{"formula": "WV2S2Se4", "sg": "Cm", "case": "on the lattice of WMo2S2Se4", "xc": "r²SCAN+D3(BJ)", "magnetic moment per atom [μB/atom]": 0.20}